Simulation summary

SiCl₄ on OH-terminated Si(111), all top-layer Si dangling bonds capped by OH, associative (non-dissociative) adsorption at 0.87 nm⁻²
functional: r2SCAN+rVV10
remark: an idealized termination
deformation energy of the surface: 0.00 eV
deformation energy of the adsorbate: 0.00 eV
interaction energy of the deformed adsorbate and surface: -0.34 eV
nonlocal dispersion term of the adsorption energy: -0.22 eV
zero-point energy change on adsorption: 0.01 eV
highest harmonic wavenumber of the adsorbate: 613 cm-1

indium zinc oxide (amorphous, 1 In per 2 Zn), In atom (bonded to 6 O at 2.14 to 2.27 Å) (the lower in coupling of 2 such), quenched structure 2, no defects
functional: LAK on r2SCAN geometries
remark: such values missed their lab check, which had only other elements; a learned potential made the glass
quadrupole coupling C_Q of ¹¹⁵In: -145 MHz

Al substituting for Hf paired with an O vacancy at the 180° domain wall on (010) in polar orthorhombic (Pca2₁) Hf₀.₅Zr₀.₅O₂, unchanged tetragonal pattern, no offset of the polar layers, alternating (001) cation layers, defect complex of charge +1 at (0, 0, 0) and (0.25, -0.25, -0.25) in the nonpolar parent's unit cell, 3-coordinated O site, one complex per 53 Å² of domain wall
functional: HSE06 on r2SCAN+rVV10 geometries
remark: not checked against measurements; the wall slides freely from some places; the wall is held partway through a step, so it depends on the defects' spacing; uncorrected for its images' field, which can attract the wall
binding energy to the wall (positive if they attract): 0.351 eV

Ca-Zr co-doped wurtzite AlN with 8.33% Ca and 8.33% Zr on the cation sites, (0001) epitaxial film, -3% biaxial strain, alloy modeled by one Al₄₀Ca₄Zr₄N₄₈ SQS
functional: r2SCAN+rVV10
remark: this method missed its lab check
optical permittivity perpendicular to c: 4.67
optical permittivity along c: 4.92